First-principles data

LiC3O3N3H3Cl in R3m was studied in r²SCAN+rVV10, where its effective mass of conduction electrons within the a–b plane equals 3.3 m_e and its electron effective mass along [001] equals 5.6 m_e.